Calculated properties

monoclinic CaClI in C2/m, No. 12 (+1.5% [001] uniaxial strain) was studied in SevenNet-l3i5+D3(BJ) (machine-learned potential), where its energy relative to the unstrained cell equals 0.622 meV/atom and its uniaxial stress, positive in tension equals 0.397 GPa.
Within HSE06, CdBiS2I in C2/m is found to have a volume of 28 Å³ per atom.
Within r2SCAN, WTaGeSi3 in Amm2 is found to have a calculated band gap of 0.0 eV.
Within HSE06, monoclinic LuFCl₂ in C2/c, No. 15 (at a pressure of 12 GPa) is found to have a calculated smallest direct gap of 6.353 eV.
tetragonal BaSrTi₂N₄ in I4̄, No. 82 was studied in WC (remark: doubtful: it includes the strain energy of another functional's geometry), where its energy of mixing from BaTiN2 and SrTiN2 in the I-42d structure equals 13.63 meV/atom.
trigonal ordered ZnS₀.₅Te₀.₅ in P3m1, No. 156 was studied in LDA, where its volume equals 23 Å³ per atom.
trigonal Cs₂YLuS₄ in P3̄m1, No. 164 was studied in r2SCAN, where its volume equals 28 Å³ per atom.
Within LDA, tetragonal dipotassium tellurate in I4̄2m, No. 121 is found to have a lowest optical phonon at the zone centre (negative if imaginary) of 68.28 cm⁻¹, a mean electronic relative permittivity of 2.197, a long-wavelength refractive index (mean over directions) of 1.482 and a birefringence (extraordinary less ordinary index) of -0.006.
Within HSE06, monoclinic RbKPdBrCl₃ in Pm, No. 6 is found to have a density of 2.975 g/cm³, a mean distance to the nearest neighbour of 2.627 Å, a lattice constant a of 7.220 Å, a lattice constant b of 4.326 Å, a lattice constant c of 7.465 Å and a β of the conventional cell of 92.72 °.
orthorhombic YGa in Cmcm, No. 63 (in the YSi lattice) was studied in HSE06 (remark: without LO-TO splitting), where its highest zone-center phonon equals 241 cm⁻¹.
Within PET-OMat-S (machine-learned potential), cubic RhCuAl₂ in Fm3̄m, No. 225 is found to have a volume of 13 Å³ per atom.
Within LDA, tetragonal Cu₄Si in I4̄2m, No. 121 is found to have a formation energy of 0.1 eV per atom.